compound, case, functional, remark, mean bond length of F bound to 3 cations (inside the film) [Å], mean Bader charge of F bound to 3 cations (inside the film) [e]
"free-standing Hf0.5Zr0.5O2 slab (parent phase: monoclinic P21/c, orientation: (110), cation layers: 8)", "Hf and Zr ordered in alternating planes, 3 × (O → 2 F) per face per 38 Å² surface cell", r²SCAN+rVV10, not checked against measurements, 2.20, -0.78